Calculated properties

According to DFT (PBEsol), tetragonal AgInV$_2$O$_6$ in #123 (remark: doubtful) has a net magnetization of 0.07 Bohr magnetons per atom.

At the DFT (PBEsol) level, orthorhombic Fe$_4$Co$_3$Ni in #65 shows a net magnetization of 2.13 Bohr magnetons per atom.

According to DFT (PBEsol), EuIn2Si2 in P4mm (+2.4% uniaxial strain along [001]) has a net magnetization of 1.38 Bohr magnetons per atom.

At the DFT (PBEsol) level, trigonal CoNiGe in #156 shows a net magnetization of 0.05 Bohr magnetons per atom.

At the DFT (PBEsol) level, NiZnTi2O6 in R3 (-3% uniaxial strain along [1-100], other dimensions held) shows a net magnetization of 0.20 Bohr magnetons per atom.

According to rev-vdW-DF2, Fe2Pt3 in R-3m (spins ferromagnetic) has a net magnetization of 1.27 Bohr magnetons per atom.

According to DFT (r2SCAN), BaFe2P2O8 in P-1 has a net magnetization of 0.62 Bohr magnetons per atom.

At the revPBE level, trigonal Ge$_2$VSbTe$_5$ in #156 (biaxially strained by +0.8% in the (0001) plane) shows a net magnetization of 0.23 Bohr magnetons per atom.

According to DFT (PBE), Cs4BiVCl12 in P-3m1 has a net magnetization of 0.02 Bohr magnetons per atom.

At the DFT (PBEsol) level, orthorhombic Ca$_2$Cr$_2$O$_5$ in #55 (biaxially strained by -1% in the (001) plane) (remark: not the ground state) shows a net magnetization of 0.66 Bohr magnetons per atom.

According to DFT (r2SCAN), InCrO3 in Pnma (remark: not the ground state) has a net magnetization of 0.60 Bohr magnetons per atom.

At the DFT (r2SCAN) level, tetragonal BaMnSb$_2$ in #139 (at a pressure of 2 GPa) shows a net magnetization of 0.00 Bohr magnetons per atom.

According to DFT (r2SCAN), TiCo in Pm-3m (-0.75% biaxial strain in the (001) plane) has a net magnetization of 0.43 Bohr magnetons per atom.

At the DFT (PBE) level, orthorhombic Mn$_2$Co$_2$N in #65 (+1.5% strain along the [100] axis, no transverse cell relaxation) shows a net magnetization of 1.42 Bohr magnetons per atom.

According to WC, monoclinic Fe$_2$CoPdB$_2$ in #8 has a net magnetization of 0.94 Bohr magnetons per atom.

Experimentally, Ni (Fm-3m) has a saturation moment per atom of 0.606 μB (fcc, 0 K). At the DFT (PBE) level, Ni (nickel) shows a net magnetization of 0.62 Bohr magnetons per atom.